Compound	Space group	Case	Method	Remark	Result
a-GaZnO (Ga:Zn = 1:2)	-	O atom (bonded to 1 Ga and 2 Zn; 3.15 Å from the defect) at an O vacancy with one H 2.1 Å away (charge +1; as H on metal; the missing O was bonded to 3 Ga; the metals nearest to the vacant site are Ga at 1.9 Å, Ga at 2.2 Å, Ga at 2.4 Å, Zn at 2.6 Å and Zn at 2.7 Å)	HSE06 on r2SCAN geometries	such values missed their lab check; a learned potential made the glass; the sign means little, as η is near 1	¹⁷O quadrupolar coupling constant C_Q 5.40 MHz
the reaction Ru(Me-amd)2(CO)2* → Ru(Me-amd)(CO)2* + Me-amd* on Ru(0001) precovered with 3.8 NH per nm²	-	1.59 nm² cell, Me-amd: N,N'-dimethylacetamidinate	rev-vdW-DF2	this method missed its lab check on clean surfaces' barriers; the barrier may be far too high, as the path may not begin at the reactant's lowest pose; DFT didn't follow the whole path	Ea from the adsorbed reactant 0.56 eV; Ea,app (from the gas-phase reactant) -3.15 eV
Co	P63/mmc	in uniaxial strain normal to (11-20), lateral lattice held	PBEsol	past the first instability in PBEsol	bond length d of the most stretched Co–Co pair at a tensile strain of 30% 3.194 angstrom; bond length d of the most stretched Co–Co pair at a tensile strain of 33% 3.268 angstrom; bond length d of the most stretched Co–Co pair at a tensile strain of 36% 3.342 angstrom; bond length d of the most stretched Co–Co pair at a tensile strain of 39% 3.416 angstrom; bond length d of the most stretched Co–Co pair at a tensile strain of 42% 3.489 angstrom; bond length d of the most stretched Co–Co pair at a tensile strain of 45% 3.563 angstrom
clean Si(100)-p(2×2) asymmetric-dimer surface after addition of 13.5 F/nm²	-	one impact of a neutral 25 eV H atom, incident along the normal, aimed at a point 0.1 Å from the highest Si atom, on a line that passes 1.30 Å from F 0.8 Å above the top and 1.50 Å from F 0.6 Å above the top, slab at 0 K, depths below the host's highest atom, negative above it	r2SCAN molecular dynamics	the pseudopotentials make the closest collision's repulsion too low; one trajectory, not a mean	E_kin,proj(t = 5.7 fs) 19.11 eV; E_kin,proj(t = 6.7 fs) 21.55 eV; E_kin,proj(t = 7.7 fs) 21.88 eV; E_kin,proj(t = 8.6 fs) 21.92 eV
α-cristobalite SiO2(101) with 4.9 Q³ silanols/nm²	-	Zr atom (in C9H17N2O3Zr; bonded to 2 N and 5 C, and to O of the surface) of the adsorbed product of the step O-Zr(C5H5)(NMe2)2* + O3 → O-Zr(C5H5)(NMe2)(NMeCH2-OOOH)* (earlier: ZrCp(NMe2)3 binds at O-H and loses NMe2 as HNMe2), coverage 0.61 per nm²	r2SCAN ΔSCF on r2SCAN+rVV10 geometries	not checked against measurements; the product may have lower forms; less sure for a transition metal in a compound	shift in Zr 3d5/2 binding energy from Zr bonded to 3 N and 5 C in gas-phase ZrCp(NMe2)3 1.21 eV
bare InAs(110)	-	etch step *InCl + Cl2(g) → *InCl-Cl + Cl (on 1 As), where Cl is shared with In (Cl2 splitting its Cl-Cl bond; once the site has reacted with 1 Cl2), 1.57 nm² cell	r2SCAN+rVV10	-	length of the In–Cl bond formed in the reaction, in the product geometry 2.51 angstrom
a parallel bilayer of WSi2N4 in AbBcBbA AbBcBbA stacking	-	under a vertical pressure of 2 GPa, sites lettered from the bottom, anions in capitals	r2SCAN+rVV10	not checked against measurements	energy (enthalpy) relative to AbBcBbA BcCaCcB stacking 106.22 meV per unit cell; van der Waals gap (distance between facing atomic planes) 3.277 angstrom
hydroxyl-covered (0001) face of hexagonal La2O3 with an areal density of 10.0 OH nm⁻²	-	reaction O-H* + AlEt3 → O-AlEt2* + C2H6 (first ligand exchange), 1.20 nm² cell	transition-state theory on RPBE//r2SCAN+rVV10	r2SCAN+rVV10 missed its lab check on barriers	log10 k_ads→TS (k in s⁻¹) at 100 °C 2.0; log10 k_ads→TS (k in s⁻¹) at 200 °C 4.2; log10 k_ads→TS (k in s⁻¹) at 300 °C 5.6; log10 k_ads→TS (k in s⁻¹) at 400 °C 6.5
BH3/Rh(111) precovered with hfac at a density of 1.3 nm⁻²	-	1.57 nm² cell, hfac: hexafluoroacetylacetonate	RPBE//rev-vdW-DF2	the same calculation in rev-vdW-DF2 missed its lab check on clean surfaces; the clean surface's cell may differ in width	change in adsorption energy relative to the clean surface (positive = weaker binding) 0.03 eV
gaseous Sb(NMe2)3	-	name: tris(dimethylamido)antimony	binary-encounter-Bethe (BEB) theory on G0W0 levels//ωB97X-D3(BJ)	not checked against measurements	electron energy E_max at peak ionization cross section 70 eV
hydroxylated α-Al2O3(0001), with 15.3 bridging OH per nm²	-	C atom (in C6H14AlO2; bonded to 3 H and C; one of 4 alike) of the adsorbed product of the step O-H* + Al(OiPr)3 → O-Al(OiPr)2* + iPrOH, coverage 0.73 per nm²	HSE06 ΔSCF on r2SCAN+rVV10 geometries	its lab check passed, but had no case like this; the product may have lower forms	C 1s binding energy (referenced to the vacuum level of the adsorbate-free surface, calibrated to one measured line) 288.80 eV
surface reaction SiH2Cl2* → SiH2Cl* + Cl* on the (110) face of CsCl-type RuSi with mixed Ru–Si termination and 16.5 preadsorbed Ru per nm²	-	0.97 nm² cell	harmonic transition-state theory on RPBE//rev-vdW-DF2	the program warned about an electronic state; an adsorbed state may be short-lived; it may split as it lands; the surface itself rearranges; a lower path, on which other bonds change too, may exist; the path may rise further; only an estimate, as no saddle converged; the reactant is unbound in this method, so this means little	log₁₀ of the forward rate constant kf (s⁻¹) at 200 °C 13.0; log₁₀ of the forward rate constant kf (s⁻¹) at 300 °C 13.1; log₁₀ of the forward rate constant kf (s⁻¹) at 400 °C 13.1
interstitial hydrogen close to the interface of o-HfO2(100) with amorphous SiO2	-	1.5 Å into the amorphous SiO2 from interface 2, bonded to 1 O at charge +1, bonded to 1 Hf + 1 Si at charge -1	HSE06	one site in one model	total spin magnetisation in charge state +1 0.00 μ_B; length of the shortest bond formed by the H atom, with O, charge state +1 0.965 angstrom; IAO charge of the H atom, charge state +1 0.41 e
wurtzite gallium mononitride	P63mc	Li–O complex (Li_Ga–O_N), charge -1, atom: Ga with 3 N at 1.92 to 1.93 Å and 1 O at 1.95 Å, 2.0 Å from the defect	r2SCAN	-	ground-state Bader charge of Ga 1.66 e; shift in the QTAIM atomic charge of Ga from its value in the defect-free crystal 0.05 e
Pca2₁ ZrO2 with 6.25% V on cation sites and 3.12% N on anion sites	-	stress-free, one quasi-random Zr30V2O62N2 cell, single domain, axis 1 the long one and 3 along the polarization as counted from fluorite	HSE06	not checked against measurements; functionals disagree widely	piezoelectric stress constant e33 -1.46 C/m2
P21/c monoclinic phase of ZrO2 with Be dopants at 3.12% of cation sites and charge-neutralizing O vacancies at 1.56% of sites	-	clamped to the polar phase's (111) plane at 0% biaxial strain, in its own lowest orientation, one quasi-random Zr31BeO63 cell	PBEsol	not checked against measurements; the monoclinic phase is strongly distorted	relative energy with respect to the ferroelectric Pca2_1 film 24.1 meV per formula unit
aqueous [Hf(C2H3NO2)(OH)4]²⁻	-	distorted octahedral, singlet, ligand bound by 1 O on N and 1 carbonyl O; ligand, in any protonation state: acetohydroxamate	B3LYP-D4/C-PCM with no outer waters	-	bond length from Hf to the ligand's O on N 2.122 Å; interatomic distance between Hf and the ligand's carbonyl O 2.194 angstrom; shortest Hf–O(hydroxide) distance 2.076 angstrom; maximum Hf–OH bond distance 2.112 angstrom
surface step Zr(CH3C(CH2)CH3)F3* → ZrF3* + CH3C(CH2)CH3* on ZrAl3(110) (D023 structure, Al-terminated)	-	-	harmonic transition-state theory on r2SCAN+rVV10//rev-vdW-DF2	the same calculation in rev-vdW-DF2 missed its lab check on barriers	log₁₀ of the forward rate constant kf (s⁻¹) at 200 °C -2.6; log₁₀ of the forward rate constant kf (s⁻¹) at 300 °C 0.2; log₁₀ of the forward rate constant kf (s⁻¹) at 400 °C 2.1; log10 of the backward rate constant in site⁻¹ s⁻¹ at 300 °C and unit coverages 6.3
β-Ga2O3(010) slab with a fluorinated surface holding 11.6 F per nm²	-	ligand transfer F* + AlCl2(CH3) → Cl* + AlFCl(CH3), which hands Cl to a top Ga atom (originally bonded to 3 F and 2 O), 1.37 nm² cell	HSE06-D3(BJ)//r2SCAN+rVV10	r2SCAN+rVV10 missed its lab check on barriers; a higher saddle may lie on the way; a lower path may exist; a more strongly bound state lies off this path; the surface is metastable, as it has a lower form	overall barrier height with desorption, max(Ej − Ei) for state j after state i 1.85 eV
amorphous In-Zn oxide (In:Zn = 1:1)	-	O atom (bonded to 2 In and 2 Zn; to 1 In and 2 Zn without the defect; 3.32 Å from the defect) at interstitial H (charge -1; as a hydroxyl; nearest metals Zn at 2.4 Å, Zn at 2.5 Å, Zn at 2.8 Å, Zn at 2.8 Å and Zn at 2.8 Å)	r2SCAN	not checked against measurements; a learned potential made the glass; it may ionize in a larger cell; metals trap two of the electrons, and in HSE06 such forms are almost never as stable as charge +1; without the cell's charged background, about 0.2 eV higher per unit of positive charge; with the core hole its sign may differ	initial-state O 1s core-level binding energy shift relative to the O average in the defect-free film 0.09 eV; initial-state O 1s core-level shift (CLS) from the same atom's binding energy in the pristine structure 0.14 eV
a free-standing (001) film of 6 cation layers cut from monoclinic (P21/c) ZrO2	-	2×1 cell, bare, doped with 1 Al for Zr and 1 interstitial H per 54 Å² cell, dopants in the second cation layer	r2SCAN+rVV10	this method missed its lab check	E(Al in the given layer) − E(Al at the film center) -0.831 eV per Al
a shorted capacitor of polar (Pca21) Hf0.5Zr0.5O2 (111) between Pt(111) electrodes	-	6 cation planes thick, ordered alloy, fcc Pt strained to fit the film, abrupt single-domain model, polarization counted from cubic fluorite, with 1/2 O removed for each outermost cation at its top interface, polarized away from the top interface, at the interface that the polarization points toward	r2SCAN+rVV10	not checked against measurements	density of atomic contacts across the interface between film-side Zr and electrode-side Pt 15.5 per nm²; length of the shortest contact between zirconium in the film and platinum in the electrode 2.85 angstrom; average Zr–Pt contact length (Zr in the film, Pt in the electrode) 3.31 angstrom
F on O's site in amorphous Ga-Zn oxide (Ga:Zn = 2:1)	-	at an O site originally bonded to Ga at 1.85 Å, Ga at 1.90 Å, Ga at 1.90 Å	DD-PBE0	a learned potential made the glass; not checked against measurements; one site in one model	Fermi level, counted upwards from the conduction band minimum, at which the ion takes two electrons and parts into a neutral O vacancy and a distant ion (charge +1) -0.62 eV
P-4m2 phase of InAlP2 in which beryllium substitutes for 12.5% of the aluminum atoms (1.4×10²¹ dopants per cm³)	-	ordered alloy, periodic array of neutral dopants, at the undoped r2SCAN lattice, no spin-orbit coupling	r2SCAN	not checked against measurements	VBM shift upon doping, with host-core alignment 0.131 eV; valence-band-edge spectral weight after doping 99 %; beryllium character of the valence band edge 0.8 %; energy shift of the bottom of the conduction band on doping, with the cores of the host atoms lined up 0.124 eV; CBM spectral weight 100 %; beryllium character of the conduction band edge 1.3 %
a-InZnO (In:Zn = 1:5)	-	O atom (bonded to 1 In and 3 Zn; 3.80 Å from the defect) at interstitial H (charge +1; as a hydroxyl; nearest metals Zn at 2.3 Å, Zn at 2.4 Å, Zn at 2.8 Å, Zn at 2.8 Å and Zn at 2.8 Å)	LAK on r2SCAN geometries	such values missed their lab check; a learned potential made the glass	¹⁷O quadrupolar coupling constant C_Q -4.35 MHz
thermal ALD of RhAl on Al/Rh-terminated RhAl(110) from Rh(acac)3, then Al(N(CH3)2)3, then H2	-	doses: 10 Pa for 2 s then 100 Pa for 10 s then 100 Pa for 10 s, with 5 s purges, acac: acetylacetonate	a mean-field microkinetic model on r2SCAN+rVV10//rev-vdW-DF2 (worse than guessing on published processes)	this model missed its lab check; the model has no sink for the precursor's carbon, so any that stays limits growth; no growth of RhAl, with solid Al2O3 favoured; that may be false, as this functional puts deposition too far uphill	net GPC (Al, 200 °C) 0.34 atoms/nm²
gaseous V(NtBu)I3	-	name: (tert-butylimido)triiodovanadium	G0W0@ωB97X-D3(BJ)//ωB97X-D3(BJ)	not checked against measurements	binding energy of occupied level 7 counted down from the HOMO, degenerate levels counted once 11.5 eV; binding energy of occupied level 8 counted down from the HOMO, degenerate levels counted once 13.0 eV; binding energy of occupied level 9 counted down from the HOMO, degenerate levels counted once 13.4 eV; binding energy of occupied level 10 counted down from the HOMO, degenerate levels counted once 13.7 eV; binding energy of occupied level 11 counted down from the HOMO, degenerate levels counted once 14.5 eV; binding energy of occupied level 12 counted down from the HOMO, degenerate levels counted once 15.9 eV
β-Si3N4(0001), 6.0 nm⁻² NH2 + 6.0 nm⁻² NH, + 2.7 nm⁻² HCl	-	one impact of a neutral 25 eV Ar atom, incident along the normal, on a line that passes 1.67 Å from Cl 1.9 Å above the top and 1.51 Å from H 0.5 Å above the top, slab at 0 K	r2SCAN molecular dynamics	one trajectory, not a mean	largest depth attained by Ar along the inward normal from the uppermost host atom (negative above it) 1.30 angstrom; distance of closest approach between the projectile and any Cl atom 2.07 angstrom; distance of closest approach between the projectile and any H atom 1.60 angstrom; distance of closest approach between the projectile and any N atom 1.96 angstrom; distance of closest approach between the projectile and any Si atom 2.41 angstrom; maximum recoil energy Er,max of Si slab atoms 0.96 eV
niobium(III) nitride	P-6m2	vacancy-mediated Ga diffusion, on N's site, paired with a vacancy of N	r2SCAN	-	Bader charge of Ga in the lowest-energy configuration -0.78 e; local magnetic moment on Ga in the most stable configuration 0 μ_B; relaxation volume in the lowest-energy state 12.7 Å³; shortest Ga–Nb interatomic distance in the most stable configuration 2.35 angstrom; shortest Ga–N interatomic distance in the most stable configuration 2.93 angstrom
germanium	Fd-3m	Pt_Ge at the 90° Shockley partial, Burgers vector 1/6⟨112⟩, line along ⟨110⟩, glide plane (111), core structure: glide set, with the double-period reconstruction, one defect per 16.1 Å of line	HSE06 on r2SCAN geometries	not checked against measurements; an electronic state is unsure	ground-state charge of the core-segregated defect with EF at the middle of the band gap -2 e; thermodynamically stable defect charge state in bulk, midgap Fermi level 0.00 e; 0/-2 charge-state transition energy at the dislocation core, referenced to the bulk valence band edge 0.32 eV; Fermi level above the bulk VBM at which the defect in the bulk changes between charge states +1 and 0 0.08 eV; Fermi level above the bulk VBM at which the defect in the bulk changes between charge states 0 and -1 0.47 eV; Fermi level above the bulk VBM at which the defect in the bulk changes between charge states -1 and -2 0.67 eV
ligand redistribution NbHCl4(g) + AlH3(g) → NbH2Cl3(g) + AlH2Cl(g)	-	-	PBE0-D3(BJ)//ωB97X-D3(BJ)	not checked against measurements	enthalpy of reaction at 298 K -29.7 kJ mol⁻¹
gaseous BHF2	-	name: difluoroborane	binary-encounter-Bethe (BEB) theory on G0W0 levels//ωB97X-D3(BJ)	not checked against measurements	electron-impact TICS at 200 eV 3.75 Å²; electron-impact TICS at 500 eV 2.47 Å²; electron-impact TICS at 1000 eV 1.57 Å²